- amorphous Ho₀.₉Hf₀.₁O₁.₅₅ deposited on GaN: r²SCAN (remark: a learned potential made the glass) ρ (insulator) 8.480 g/cc, relative permittivity of the insulating film at optical frequencies 3.798